- In2GaAsSb2 [P3m1], Sn substituting for Sb (next to 1 Ga and 3 In), 1 in 8: r2SCAN meta-GGA lattice constant a 4.412 Å, lattice constant c 10.98 Å, mean distance from the doped site to its 4 nearest neighbours 2.730 Å, change in volume per atom -0.255 %
- rutile NiF2 [P42/mnm], Cr substituting for Ni, 1 in 8: DFT (PBEsol) (remark: not the ground state) lattice constant a 4.640 Å, lattice constant c 3.084 Å, mean distance from the doped site to its 6 nearest neighbours 1.927 Å, change in volume per atom 1.254 %